Computed values

compound	space group	method	result
LiRh₃O₆	C2/m	DFT-r2SCAN	volume per atom 11.4 Å^3/atom
InSb₂Se₃S₃	Cm	r2SCAN+rVV10	mass density 5.14 g/cc; formation energy with respect to competing phases 84 meV/atom; cohesive energy (E_coh) 3.15 eV/atom; electronic DOS g(E_F) 0.25 per eV per atom